First-principles data

tetragonal Cr2 Fe1 N1 Ru1 (space group P4/mmm, no. 123), external pressure of 3 GPa; r²SCAN; calculated band gap 0.00 eV
TaSnTe4 (space group P-6m2), +4.5% shear strain between [11-20] and [0001]; rev-vdW-DF2; density of states within about 0.2 eV of the Fermi level 0.834 states/eV per atom; energy relative to the unstrained cell 0.280 meV/atom; shear stress 0.071 GPa
trigonal Se, -3.6% (10-10) biaxial strain, out-of-plane dimension fixed; PBE+D3; energy relative to the unstrained cell 17.11 meV/atom; mean in-plane stress, positive in tension -3.288 GPa
Cd1 Mo1 O6 Te1, freestanding sheet, in-plane uniaxial ε = +3%, ⊥ shortest lattice translation; PET-OMat-S (machine-learned potential); energy relative to the unstrained cell 0.350 meV/atom; uniaxial stress, positive in tension 1.126 N/m